First-principles data

Task: estimate the r²SCAN+D3(BJ) result for In₂Te₃ (indium sesquitelluride) [Cmc2₁, no. 36] (+1% biaxial strain in the (001) plane, other dimensions held).
Answer: energy relative to the unstrained structure 1.193 meV atom⁻¹ and mean biaxial stress (tension positive) 0.570 GPa

Task: estimate the r²SCAN result for ordered Ca₀.₅Sr₀.₅S₀.₅Te₀.₅ [R3m, no. 160].
Answer: cell volume per atom 29.9 Å^3/atom

Q: What does WC give for Cs₂SeCl₂Br₄ [I4/mmm, no. 139]?
A: The me* is 0.57 mₑ.

Task: estimate the GGA-PBEsol result for SrCoF₆ [R3̄m, no. 166].
Answer: magnetic moment 0.12 Bohr magnetons per atom

Task: estimate the HSE06 result for FrRb₂VTe₄ [I4̄2m, no. 121] (on the lattice of FrRb2TaTe4).
Answer: calculated lowest direct bandgap 1.582 eV and mh* (harmonic average over directions) 0.941 mₑ

Task: estimate the r²SCAN result for Ca₂Zr₃O₈ [C2/m, no. 12] (remark: doubtful).
Answer: mh* (harmonic average over directions) 2.017 mₑ

Task: estimate the PET-OMAD-S+D3(BJ) (machine-learned potential) result for Ar (argon) [R3̄m, no. 166].
Answer: B0 2 GPa
Experiment gives Ar (fcc, Fm-3m) a bulk modulus of 2.7 GPa.

Task: estimate the GLLB-SC result for AlGaS2Se [Cmc21] (-0.8% biaxial strain in the (010) plane).
Answer: calculated lowest direct bandgap 4.081 eV

Q: What does MACE-MPA-0 (machine-learned potential) give for FeNiAl₂ [P4/mmm, no. 123]?
A: The cell volume per atom is 11.8 Å^3/atom.

Task: estimate the r²SCAN result for ordered Sr₀.₅Ca₀.₅RuO₃ [P4/mmm, no. 123] (on the lattice of SrCaSn2O6).
Answer: calculated VBM–CBM gap 0.00 eV

Task: estimate the GGA-PBEsol result for Ta2TiSi3C6 [P3m1].
Answer: lowest optical phonon frequency at Γ (imaginary shown as negative) 45.13 cm-1

Q: What does HSE06 give for Al (aluminium) (+3.38% shear strain between [001] and [110])?
A: The calculated VBM–CBM gap is 0.00 eV.
In the lab, unstrained Al (Fm-3m) shows a band gap of 0 eV (a metal, no gap).

Task: estimate the r²SCAN result for C14H18Br2At2N2 [P-1].
Answer: cell volume per atom 13.3 Å^3/atom

Q: What does SevenNet-l3i5 (machine-learned potential) give for Sr₃MnFeO₇ [Cmmm, no. 65]?
A: The shear modulus (VRH average) is 54.33 GPa, the Young's modulus E in the Hill approximation is 140.7 GPa, the highest phonon frequency at q = 0 for the cell used in the calculation is 551.1 cm-1, the relative energy E_rel (reference: I4mm ordering) is -11.69 meV atom⁻¹, the ν (Hill average) is 0.295 and the aggregate compressional wave velocity VP is 6.007 km s⁻¹.

Q: What does r²SCAN give for InPd₆Te [P4/mmm, no. 123]?
A: The cell volume per atom is 16.3 Å^3/atom.

Q: What does GGA-PBEsol give for ordered MgSnP₀.₅As₁.₅ [Cc, no. 9]?
A: The ΔHf is -0.24 eV per atom.